Computed values

compound; symmetry; method; compression modulus [GPa]
La2Y2Zn3Ga; R3m; r2SCAN; 57
Sc3C; Immm; HSE06; 73
Sn2Si2CGe3; Cmm2; PBEsol; 79
Cu9Al2In; Immm; PET-OMat-S (machine-learned potential); 124
ordered In0.25Al0.25Ga0.5P0.5Sb0.5; P1; PBEsol; 63
Sc3Ru2NiSn3; P-62m; PET-OMat-S (machine-learned potential); 115
ordered Ba2PdTe0.5S0.5; Imma; PET-OMAD-S+D3(BJ) (machine-learned potential); 44
VWPd; P4/nmm; r2SCAN; 223